DFT results

Cu3VO4 (#121) / r2SCAN+rVV10 / net spin moment 0.00 μB/atom